Calculated properties

Crystal	Space group	Functional	Result
Nb₃Pd	Pm3̄n, no. 223	PET-OMat-S (machine-learned potential)	cell volume per atom 17.6 A^3/atom
CN₂ORu₄	P2/m, no. 10	DFT (r2SCAN)	mean bond length between the Ru site and its 6 nearest neighbours 2.181 angstrom